{"compound": "α-Cu3V2O8", "space_group": "P-1", "system": "element: O", "method": "harmonic phonons (r2SCAN+U, with PBEsol+U's Born charges)", "RMS displacement of O along one axis at 0 K (r2SCAN+U) [angstrom]": 0.0601, "RMS displacement of O along one axis at 298 K (r2SCAN+U) [angstrom]": 0.104}